Si at the Σ3 (111)[1-10] symmetric tilt grain boundary (coherent twin) in fcc Rh, 1.33 solute atoms per nm² | RPBE (remark: the same calculation in r2SCAN missed its lab check) | solute segregation energy from its most stable site in bulk Rh to the most favourable segregation site (negative for exothermic segregation) -0.06 eV